First-principles data

According to r2SCAN+SOC, CuGePSe (R3m, #160) has a theoretical E$_{g}$ of 0.00 eV.
According to DD-r2SCANH, CdHgZnTe3 (Cm) has a theoretical E$_{g}$ of 1.21 eV.
According to DFT-LDA, Bi$_{2}$Zr$_{3}$ (R$\bar{3}$m, #166) (on the lattice of Ti3Bi2) has a theoretical E$_{g}$ of 0.00 eV.
Experiment gives MgSiO3 (enstatite, Pbca) a band gap of 8.8 eV (300 K, normal-incidence specular reflectance). At the HSE06+D3(BJ) level, MgSiO3 post-perovskite (Cmcm) shows a theoretical E$_{g}$ of 7.19 eV.
At the GW (G₀W₀@r2SCAN) level, GeK$_{3}$Se$_{3}$ (C2/m, #12) (-1.2% biaxial strain in the (010) plane) shows a theoretical E$_{g}$ of 3.72 eV.
According to vdW-DF2, PtAg3 (Pm-3m) (at 4 GPa) has a theoretical E$_{g}$ of 0.00 eV.
According to rSCAN, BaPbSe$_{2}$ (P4/mmm, #123) has a theoretical E$_{g}$ of 1.37 eV.
At the PBE0-1/3 level, Al$_{5}$P$_{2}$Sb$_{3}$ (R3m, #160) (on the lattice of Ga5P2Sb3) shows a theoretical E$_{g}$ of 2.23 eV.
At the PBEsol+DMFT level, As$_{4}$LaPd$_{4}$Sr (Cmmm, #65) shows a theoretical E$_{g}$ of 0.00 eV.
According to evGW@r2SCAN, BrC$_{2}$N$_{2}$Rb (C2/m, #12) (-1.5% biaxial strain in the (001) plane) has a theoretical E$_{g}$ of 9.31 eV.
At the SCAN level, AlMoTi$_{2}$ (Fm$\bar{3}$m, #225) shows a theoretical E$_{g}$ of 0.00 eV.
According to LAK, Bi$_{3}$Ga$_{4}$InP$_{2}$ (R3m, #160) has a theoretical E$_{g}$ of 0.00 eV.
According to AM05, Fe$_{2}$RuZn$_{3}$ (P4/mmm, #123) (on the lattice of Fe2RuAl3) has a theoretical E$_{g}$ of 0.00 eV.
According to HISS+SOC, Co$_{6}$GaIn$_{2}$Sc$_{3}$ (C2/m, #12) has a theoretical E$_{g}$ of 0.00 eV.
At the DFT (PBEsol) level, CoCuHfSi$_{2}$ (I$\bar{4}$m2, #119) shows a theoretical E$_{g}$ of 0.00 eV.
According to HISS, AsGaInSb (R3m, #160) has a theoretical E$_{g}$ of 0.00 eV.